Computed values

NiAl (No. 198) by HSE => theoretical energy band gap 0.00 eV; vs measured: NiAl (CsCl structure, Pm-3m): band gap = 0 eV (metallic, no gap)
In2W3O12 (Pbcn), -1.5% biaxial strain in the (001) plane by DD-RSH-CAM => theoretical energy band gap 8.65 eV
LaSn (Cmcm) by HSE => theoretical energy band gap 0.00 eV
Ca3CoO6 (No. 225) by GGA-PBEsol => theoretical energy band gap 0.00 eV
Hf4FeCu3 (Pmmm) by WC => theoretical energy band gap 0.00 eV
In3GaAs3Bi (No. 123) by r²SCAN => theoretical energy band gap 0.00 eV
Sn2Hg2SeTe3 (R-3m), on the lattice of Pb2Hg2SeTe3 by GGA-PBEsol => theoretical energy band gap 0.00 eV
Zn2AlBiO6 (No. 146) by AM05 => theoretical energy band gap 0.57 eV
Sn4Pb2STe5 (No. 156), uniaxially strained by +3% along [11-20] by PBE0 (remark: doubtful: the cells may differ in a second way, such as a distortion that only some of them made, so their differences needn't come from the stated change) => theoretical energy band gap 0.99 eV
CdHg3Te4 (No. 121), -1% (100) biaxial strain by HISS+SOC => theoretical energy band gap 0.34 eV
ScHfGa4 (No. 216), in the unit cell of ScHfAl4 by HISS+SOC => theoretical energy band gap 0.00 eV
TaNb6WC4 (No. 156), at 4 GPa by HSE => theoretical energy band gap 0.00 eV
BaZnPbGa2 (Imm2) by r²SCAN => theoretical energy band gap 0.00 eV
KNaMgCdBi2 (No. 25) by r²SCAN => theoretical energy band gap 0.17 eV
Co4CuSe8 (No. 216), -0.5% (111) biaxial strain by GGA-PBEsol => theoretical energy band gap 0.00 eV
Au6AgAl2 (Fmmm) by HSE12s => theoretical energy band gap 0.00 eV